DFT results

| Crystal | Symmetry | Case | Functional | Result |
|---|---|---|---|---|
| tungsten germanide WGe2 | Fddd | - | DFT-r2SCAN | 589 nm reflectivity 57.70 %; refractive index n (λ = 589 nm) 5.193; refractive index n (λ = 193 nm) 2.673; Im(ñ) at 193 nm 3.550 |
| Na2MnSnTe4 | P-4 | - | DD-PBE0 | 589 nm reflectivity 30.75 %; refractive index n (λ = 589 nm) 3.328; Im(ñ) at 589 nm 0.702; refractive index n (λ = 193 nm) 1.572; Im(ñ) at 193 nm 1.999 |
| ordered Mg0.2Cd0.4Zn0.4O | I-4m2 | - | DFT-HSE06 | 589 nm reflectivity 16.17 %; refractive index n (λ = 589 nm) 2.330; Im(ñ) at 589 nm 0.170; refractive index n (λ = 193 nm) 1.890; Im(ñ) at 193 nm 0.405 |
| tantalum molybdenum nitride TaMoN | P4/nmm | +1% uniaxial strain parallel to [001] | DFT-r2SCAN | 589 nm reflectivity 50.28 %; refractive index n (λ = 589 nm) 3.656; Im(ñ) at 589 nm 2.781; refractive index n (λ = 193 nm) 1.526; Im(ñ) at 193 nm 2.714 |
| intermetallic Mg4GaSn5 | P4/mmm | - | MS-PBEl | 589 nm reflectivity 75.84 %; refractive index n (λ = 589 nm) 2.507; Im(ñ) at 589 nm 5.405; refractive index n (λ = 193 nm) 0.221; Im(ñ) at 193 nm 1.987 |
| SrCaSe4 | P4/nbm | on the lattice of SrCaTe4 | DFT-HSE06 | 589 nm reflectivity 18.07 %; refractive index n (λ = 589 nm) 2.478; Im(ñ) at 589 nm 0.000; refractive index n (λ = 193 nm) 2.276; Im(ñ) at 193 nm 1.679 |
| Cu2VTe3Se | Cm | - | rev-vdW-DF2 | 589 nm reflectivity 39.30 %; refractive index n (λ = 589 nm) 3.079; Im(ñ) at 589 nm 1.911; refractive index n (λ = 193 nm) 1.839; Im(ñ) at 193 nm 1.677 |
| Sb4GaN4As | I-4m2 | - | DFT-PBEsol | 589 nm reflectivity 56.43 %; refractive index n (λ = 589 nm) 2.435; Im(ñ) at 589 nm 3.249; refractive index n (λ = 193 nm) 1.720; Im(ñ) at 193 nm 2.009 |
| CoSnTe | P21/c | - | DFT-PBEsol | 589 nm reflectivity 53.90 %; refractive index n (λ = 589 nm) 4.764; Im(ñ) at 589 nm 2.848; refractive index n (λ = 193 nm) 1.065; Im(ñ) at 193 nm 2.379 |
| RuO2 | P42/mnm | +4.5% shear strain between [100] and [001] | OFR2 | 589 nm reflectivity 40.90 %; refractive index n (λ = 589 nm) 0.660; Im(ñ) at 589 nm 1.308; refractive index n (λ = 193 nm) 2.235; Im(ñ) at 193 nm 1.311 |
| In3Lu4Ga | P4/mmm | - | OFR2 | 589 nm reflectivity 53.57 %; refractive index n (λ = 589 nm) 3.215; Im(ñ) at 589 nm 3.151; refractive index n (λ = 193 nm) 1.151; Im(ñ) at 193 nm 2.197 |
| Pd12AuPb3 | P4/mmm | - | TASK | 589 nm reflectivity 62.94 %; refractive index n (λ = 589 nm) 3.212; Im(ñ) at 589 nm 4.114; refractive index n (λ = 193 nm) 1.186; Im(ñ) at 193 nm 1.759 |